Simulation summary

| Formula | Case | Theory | Remark | Energy of the molecule beside the bond before it reacts (relative to the free gas and the empty glass) [eV] |
|---|---|---|---|---|
| Si36N22C28H54 model of a-SiCN:H at 39 at% H | reaction Si-H + H2S → Si-SH + H2 of one molecule with one Si-H bond, at one 1.49 Å bond picked as typical, with the attacked Si bonded to H at 1.49, N at 1.74, N at 1.75 and C at 1.88 Å, and the leaving H to 1 Si | r2SCAN+rVV10 | not checked against measurements; the glass is a bond-switching model | -0.24 |
| amorphous SiO2 with one OH group to six Si (modelled as Si36O75H6) | reaction Si-OH + H2 → Si-H + H2O of one molecule with one Si-OH bond, at one 1.62 Å bond picked as typical, with the attacked Si bonded to 4 O, and the leaving O to 1 H and 1 Si at an angle of 116° to the bond | PBE0-D3(BJ) on r2SCAN+rVV10 geometries | not checked against measurements; the glass is a bond-switching model | 0.11 |
| glassy Zn2SiO4 | reaction Zn-O + H2O → Zn-OH + H-O of one molecule with one Zn-O bond, at one 1.96 Å bond picked as typical, with the attacked Zn bonded to 4 O, and the leaving O to 1 Si and 2 Zn at angles of 113° and 121° to the bond | r2SCAN on r2SCAN+rVV10 geometries | not checked against measurements; a learned potential made the glass; other bonds change too; the search is unsure in glasses with a metal | -0.14 |
| non-crystalline SiC hydrogenated to 42 at.% H (cell formula Si40C44H60) | reaction Si-Si + HF → Si-F + H-Si of one molecule with one Si-Si bond, at one 2.4 Å bond picked as typical, with the attacked Si bonded to 1 H, 1 C and 2 Si, and the leaving Si to 3 C and 1 Si at angles of 89°, 111° and 119° to the bond | r2SCAN on r2SCAN+rVV10 geometries | not checked against measurements; the glass is a bond-switching model | -0.33 |
| glassy GeO2 | reaction Ge-O + HF → Ge-F + H-O of one molecule with one Ge-O bond, at one 1.75 Å bond picked as typical, with the attacked Ge bonded to 4 O, and the leaving O to 2 Ge at an angle of 132° to the bond | r2SCAN+rVV10 | not checked against measurements; a learned potential made the glass | -0.40 |
| a-SiO2 (normal density, bond-switching model) | reaction Si-O + H2O → Si-OH + H-O of one molecule with one Si-O bond, at one 1.63 Å bond picked for a low transition state, with the attacked Si bonded to 4 O, and the leaving O to 2 Si at an angle of 130° to the bond | r2SCAN on r2SCAN+rVV10 geometries | not checked against measurements; the glass is a bond-switching model | -0.11 |
| organosilicate glass (SiCOH) with CH3/Si = 1 (Si22C22O33H66 model) | reaction Si-CH3 + HCl → Si-Cl + CH4 of one molecule with one Si-CH3 bond, at one 1.84 Å bond picked for a low transition state, with the attacked Si bonded to 3 O and 1 C, and the leaving C to 3 H and 1 Si at angles of 111°, 111° and 112° to the bond | r2SCAN on r2SCAN+rVV10 geometries | not checked against measurements; the glass is a bond-switching model | -0.28 |
| a-SiN:H with 20 at.% H (Si44N62H26 model) | reaction Si-N + HF → Si-F + H-N of one molecule with one Si-N bond, at one 1.76 Å bond picked as typical, with the attacked Si bonded to 4 N, and the leaving N to 3 Si at angles of 120° and 122° to the bond | PBE0-D3(BJ) on r2SCAN+rVV10 geometries | not checked against measurements; the glass is a bond-switching model | -0.30 |
| phosphosilicate glass with one P to eight Si (modelled as Si32P4O74) | reaction Si-O + HCl → Si-Cl + H-O of one molecule with one Si-O bond, at one 1.61 Å bond picked as typical, with the attacked Si bonded to 4 O, and the leaving O to 2 Si at an angle of 158° to the bond | r2SCAN+rVV10 | not checked against measurements; the glass is a bond-switching model | -0.35 |
| fluorinated silica glass (SiOF) at 7 at.% F (simulated as Si36F8O68) | reaction Si-F + H2 → Si-H + HF of one molecule with one Si-F bond, at one 1.58 Å bond picked for a low product, with the attacked Si bonded to 1 F and 3 O, and the leaving F to 1 Si | PBE0-D3(BJ) on r2SCAN+rVV10 geometries | not checked against measurements; the glass is a bond-switching model | 0.05 |
| SiOₓ (amorphous, x = 1.5, cell formula Si44O66) | reaction Si-Si + NH3 → Si-NH2 + H-Si of one molecule with one Si-Si bond, at one 2.33 Å bond picked as typical, with the attacked Si bonded to 3 O and 1 Si, and the leaving Si to 1 O and 3 Si at angles of 104°, 108° and 114° to the bond | PBE0-D3(BJ) on r2SCAN+rVV10 geometries | not checked against measurements; the glass is a bond-switching model; other bonds change too | -0.26 |
| amorphous SiBCN with 8% H (modelled as Si28B24N54C8H10) | reaction B-C + H2O → B-OH + H-C of one molecule with one B-C bond, at one 1.55 Å bond picked as typical, with the attacked B bonded to 2 N and 1 C, and the leaving C to 2 B and 2 Si at angles of 99°, 111° and 118° to the bond | PBE0-D3(BJ) on r2SCAN+rVV10 geometries | not checked against measurements; the glass is a bond-switching model; this glass's gap and easiest reactions may be those of defects | -0.58 |
| organosilicate glass (SiCOH) with 25% of its bridges as Si-CH2-Si (Si32C16O48H32 model) | reaction Si-C + HCl → Si-Cl + H-C of one molecule with one Si-C bond, at one 1.9 Å bond picked for a low product, with the attacked Si bonded to 1 O and 3 C, and the leaving C to 2 H and 2 Si at angles of 108°, 109° and 117° to the bond | r2SCAN on r2SCAN+rVV10 geometries | not checked against measurements; the glass is a bond-switching model | 0.03 |
| carbon-doped oxide (SiCOH) with one CH3 for every three Si (amorphous Si30C10O55H30 model) | reaction Si-O + H2 → Si-H + H-O of one molecule with one Si-O bond, at one 1.63 Å bond picked for a low transition state, with the attacked Si bonded to 4 O, and the leaving O to 2 Si at an angle of 126° to the bond | r2SCAN on r2SCAN+rVV10 geometries | not checked against measurements; the glass is a bond-switching model | -0.04 |
| glassy TiO2 | reaction Ti-O + HF → Ti-F + H-O of one molecule with one Ti-O bond, at one 1.78 Å bond picked for a low transition state, with the attacked Ti bonded to 5 O, and the leaving O to 2 Ti at an angle of 131° to the bond | rev-vdW-DF2 on r2SCAN+rVV10 geometries | not checked against measurements; a learned potential made the glass; other bonds change too; the search is unsure in glasses with a metal; the energy may include a settling of the glass | -0.12 |
| B/P co-doped amorphous silica (3 B and 2 P per 14 Si, Si28B6P4O75 supercell) | reaction P-O + HF → P-F + H-O of one molecule with one P-O bond, at one 1.56 Å bond picked as typical, with the attacked P bonded to 4 O, and the leaving O to 1 P and 1 Si at an angle of 134° to the bond | r2SCAN+rVV10 | not checked against measurements; the glass is a bond-switching model | -0.59 |